DFT-PBEsol predicts that the neutral V_Pt defect (next to 8 Pt and 4 Rh) in Pt5Rh3 [I4/mmm] ((001) biaxial strain ε = -0.5%, 32-atom cell, Rh-rich limit) has a defect formation energy of 1.08 eV. DFT-PBEsol predicts that the (100) surface plane of ordered Ta0.2Nb0.8Ru [C2/m] (6.6-Å-thick slab) has a work function of 4.23 eV.